DFT results

According to RPBE ΔSCF on r²SCAN+rVV10 geometries, a W atom (bonded to 6 F, and to Ni of the surface) of intact adsorbed WF6 on pristine NiAl (110) facet (surface coverage 1.08 nm⁻²) (remark: not checked against measurements; partly dissociated, with a bond stretched by over 18%; may be in another magnetic state; at best metastable, as a reacted form is lower; less sure for a transition metal in a compound) has a W 4f7/2 BE shift from W with 6 bonded F neighbors in WF6 vapor (WF of the adsorbate-free surface added) of -6.83 eV.
According to transition-state theory on rev-vdW-DF2//r²SCAN+rVV10, the reaction Mo(PhEt)2 → C16H19Mo* + H* (by C-H scission, with the H going to the surface's N; Mo(PhEt)2 = bis(ethylbenzene)molybdenum) on TiN(100) (clean surface) (A = 1.16 nm², P = 10 Pa) (remark: this method missed its lab check on sticking probabilities; crowded by its periodic images; with estimated vibrations) has a log k (base 10, k in s⁻¹) for the surface reaction from the adsorbed state at 250 °C of 2.4.
At the HSE06-D3(BJ)//r²SCAN+rVV10 level, the reaction Mn(acac)2* + 2 H* (on O) → Mn vacancy holding 2 H + Mn(acac)2(g) at a top Mn atom (originally bonded to 5 O) on bare MnO(100) (1.35 nm² cell) (remark: not checked against measurements; a state may be metastable; a structure isn't fully relaxed) shows an energy change on desorption of the etch product of 3.20 eV.
At the rev-vdW-DF2 level, the transition state for diffusion of N into the Ir(111) surface (the most weakly bound atom of an adsorbed layer of 10.3 N atoms/nm² (6 per cell), with the others left on the surface, between its most stable site up to 2.15 Å deep and that 2.15 to 4.3 Å deep) shows a vertical position of N above the clean surface's outermost atoms of -2.21 Å, a nearest-neighbor N–Ir distance of 1.83 Å, a distance from N to its nearest N neighbor in the adlayer of 4.27 Å and a Bader effective charge of N of -0.75 e.
At the r²SCAN+rVV10 level, a periodic stack of TiO2 and HfO2 (100) layers sharing one rutile lattice ((m, n) = (3, 1) cation planes, stress σ = 0, SG P2, ideal rutile basis) (remark: not checked against measurements; the cell is polar, so this may be a frozen ferroelectric's response; undoped rutile TiO2 comes out much too soft) shows an ionic dipole moment per unit volume from formal charges of 16.6 μC cm⁻².
At the RPBE on r²SCAN geometries level, Mo impurity in RuAl (ruthenium aluminide) (Pm-3m) (chemical potentials bounded by the elemental phases or spontaneous vacancy formation, competing compounds not considered) (remark: the same calculation in r2SCAN missed its lab check; this route is in doubt) shows a Q (V_Ru mechanism, equilibrium, Ru-rich, from the most stable site) of 5.45 eV, a Ru-rich equilibrium activation enthalpy of diffusion via V_Al, with its most stable site as the zero of energy of 5.97 eV, an Al-rich equilibrium activation enthalpy of diffusion via V_Ru, with its most stable site as the zero of energy of 2.38 eV and a Q (V_Al mechanism, equilibrium, Al-rich, from the most stable site) of 7.97 eV.
According to r2SCAN meta-GGA, the bcc Mo(110) / FeB-type TiSi(010) junction (from bottom to top, interface supercell of 14:3 surface cells, strain no more than 1.6%, close-packed rows 1° off those of the crystal before) (remark: an idealized interface; a lower structure may exist) has a d_⊥ between lower Mo and upper TiSi of 2.19 Å, a minimum Mo-Si interatomic distance, lower Mo to upper TiSi of 2.44 Å and a minimum Mo-Ti interatomic distance, lower Mo to upper TiSi of 2.54 Å.
According to rev-vdW-DF2, S substituting for Ni at the coincidence interface of NiAl(110) with two sheets of graphene (1 solute per 1.04 nm², 9:20 surface-cell coincidence, twist 30°, graphene strain 0.8% and -1.2%) (remark: not checked against measurements; an idealized interface, with no sites tried inside the graphene; the solute relaxes over 1 Å off that site) has a solute binding energy at the most stable site relative to a substitutional site in bulk NiAl, negative if bound of -2.68 eV.